cubic diamond (C), Ga on a lattice site, 1 out of 54 by PBEsol+D3(BJ) (remark: doubtful) → total spin magnetic moment of the cell 0.394 μB, maximum atom-resolved spin moment 0.048 μB